First-principles data

Compound, Symmetry, Case, Method, Remark, Result
VNiGe(010) surface, P2_1/m, 8.1 Å thick film, r2SCAN, -, average distance from each atom to its closest neighbor 2.357 angstrom; slab thickness between the outermost nuclei 6.319 angstrom; shortest interatomic distance 2.328 angstrom
CaPt2AlSi, P4/nmm, "(100) surface, 4.1 Å film", r2SCAN, doubtful, density of states within about 0.2 eV of the Fermi energy 0.355 states/eV per atom